Crystal; Space group; Functional; Result
CsK₂AuO₂; Pnma; r²SCAN; formation enthalpy -1.17 eV per atom
betaII-lithium manganese silicate; -; HSE06; HSE06 band gap 4.92 eV